Simulation summary

SnSiO₄ (space group I4₁/amd), (110) face, 7.0 Å thin film / rigid-ion Morse (force field) / E_surf: 2.1 J/m²
LiAg₂Ge (space group Fm3̄m), (110) face, 9.1 Å thin film / DFT (PBEsol) (remark: doubtful: it includes the strain energy of another functional's geometry) / E_surf: 0.8 J/m²
Ti₃N₂ (space group R3̄c), (0001) face, 9.5 Å thin film / DFT (PBEsol) / E_surf: 3.2 J/m²
CaAl2Si2 (space group P-3m1), (11-20) surface, 8.3 Å film / DFT (PBEsol) / E_surf: 1.0 J/m²